Simulation summary

InYBa2Te5 (#36) by PBE -> ΔH_f -1.3 eV atom⁻¹
Al by BLYP -> a-axis length 4.113 Å; vs measured: a = 4.049 Å (298 K)
CdTmCsTe3 (#63) by optB88-vdW -> ΔH_f -1.1 eV atom⁻¹
spinel CdYb2S4 by LDA -> ΔH_f -1.4 eV atom⁻¹